formula; symmetry; system; observed; theory; computed band gap [eV]
3C-SiC; F-43m; -3% biaxial strain in the (001) plane; unstrained SiC (3C, F-43m): band gap = 2.2 eV (298 K); GW (G₀W₀@PBE); 1.9
Ge2SbGaSe5; P3m1, #156; -; -; HSE06; 0.3